Calculated properties

Calculations on monoclinic K2Te5 (potassium telluride) (C2/m) with SCAN (remark: doubtful: it includes the strain energy of another functional's geometry) yield a formation energy of -0.62 eV atom⁻¹.